First-principles data

Formula; Case; Method; Remark; Share of the named motion in the band [%]
bare monoclinic HfO2(-111); "band of the Si-O stretch of O bonded to two Hf and Si (mixed with the skeletal bend at Si bonded to three C and O; one mode per cell) at the reacting site after the step SiMe3(NMe2) → SiMe3* + NMe2*, 1.3 nm² cell"; r2SCAN+rVV10; the product may have lower forms; 59
Ir(111) + 1/4 ML O (fcc hollows, 2×2); "band of the bend of CH bonded to two C and Ru (mixed with the C-C stretch of CH bonded to two C and Ru; the 5th highest in wavenumber of 7 such; 7 modes per cell) at the reacting site after the step RuCp2 → C10H9Ru* + H* (RuCp2 dissociates at a C-H bond of a ring), 1.0 nm² cell"; r2SCAN+rVV10; the product may have lower forms; 67
α-cristobalite SiO2(101) with 4.9 single silanols per nm²; "band of the bend of OH bonded to B (mixed with the symmetric B-O stretch of OH bonded to B; the 3rd highest in wavenumber of 3 such; one mode per cell) at the reacting site before the step B-O-H* + Hf(NMe2)4 → B-O-Hf(NMe2)3* + HNMe2 (earlier: BCl3 binds at O-H and loses Cl as HCl, then H2O replaces the grafted group's Cl with OH, releasing HCl (twice)), 1.6 nm² cell"; r2SCAN+rVV10; -; 37
(0001)-oriented β-Si₃N₄ with 6.0 NH₂ and 6.0 NH surface species per nm²; "band of the rock of NH2 bonded to Si (the higher in wavenumber of 2 such; 2 modes per cell) at the reacting site after the step Ru(chd)(CO)3 → Ru(chd)(CO)2* + CO (chd = 1,3-cyclohexadiene), 1.5 nm² cell"; r2SCAN+rVV10; "the product may have lower forms; less sure, as it couples to atoms that were held"; 62
AlN(0001) with OH and H₂O coadsorbed in a 3:1 ratio and occupying all top-layer Al sites; "band of the bend of OH bonded to Al (mixed with the torsion of OH2 bonded to Al; Al-O stretch of OH bonded to Al; the lower in wavenumber of 2 such; 5 modes per cell), 1.0 nm² cell"; r2SCAN+rVV10; "the slab has an unscreened polarization field; noisy force constants"; 62
Si(100)-(2×1), with one H on each dimer atom; "band of the Ir-Si stretch of Si bonded to Ir and three Si (mixed with the motion of the slab's own bonds; one mode per cell) at the reacting site after the step Si-H* + Ir(acac)3 → Si-Ir(acac)2* + Hacac, 1.2 nm² cell"; r2SCAN+rVV10; "the product may have lower forms; less sure, as it couples to atoms that were held"; 60
pristine Ru(0001); "band of the rock of CH3 bonded to N (mixed with the antisymmetric N-C stretch of CH3 bonded to N; the 3rd highest in wavenumber of 3 such; 2 modes per cell) at the reacting site before the step SiMe3* → SiMe2* + Me* (earlier: SiMe3(NMe2) dissociates at its bond to NMe2), 1.0 nm² cell"; r2SCAN+rVV10; -; 70
amorphous InGaZnO₄ slab bearing 6.9 OH per square nanometer of surface; "band of the bend of OH bonded to two Zn (mixed with the bend of OH bonded to Ga and In; the lower in wavenumber of 2 such; one mode per cell) at the reacting site before the step O-SiH2(NEt2)* + H2O → O-SiH2(OH)* + HNEt2 (earlier: SiH2(NEt2)2 binds at O-H and loses NEt2 as HNEt2), 1.2 nm² cell"; r2SCAN+rVV10; one small patch, and a learned potential made the glass; 59